Simulation summary

Compound & Space group & Functional & Remark & Energy of mixing from LaPd4Hg and LaRh4Hg in the F-43m structure [meV/atom] \\
\hline
LaPd3RhHg & R3m & PBEsol+SOC & doubtful: it includes the strain energy of another functional's geometry & 26.88 \\